| formula | symmetry | system | method | workfunction [eV] |
|---|---|---|---|---|
| WNbO4(010) | Cmmm | 7.0 Å film | GGA-PBE | 5.19 |